Computed values

We ran DFT-HSE06 on F on O's site next to F on O's site in θ-Al2O3 (C2/m) (charge +1, spin 1/2, on the O site with 3 Al at a mean 1.83 Å and the O site with 3 Al at a mean 1.79 Å, about C1 symmetry, nucleus: Al with 2 O at 1.76 to 1.77 Å and 2 F at 1.85 to 1.90 Å, with the most spin) (remark: this charge is never the stable one; the isotropic part lacks core polarization) and found that its principal ²⁷Al hyperfine value (smallest in size) is 736 MHz, its principal ²⁷Al hyperfine value (middle in size) is 736 MHz and its principal ²⁷Al hyperfine value (largest in size) is 826 MHz.

We ran DFT-HSE06 on the Pd$_{Al}$ defect in AlN (aluminum nitride) (charge -1, spin 1, about Cs symmetry, nucleus: Al with 4 N at 1.89 to 1.91 Å, 4.94 Å from the atom with the most spin) (remark: the isotropic part lacks core polarization) and found that its principal ²⁷Al hyperfine value (smallest in size) is 4.48 MHz, its principal ²⁷Al hyperfine value (middle in size) is 4.50 MHz and its principal ²⁷Al hyperfine value (largest in size) is 6.51 MHz.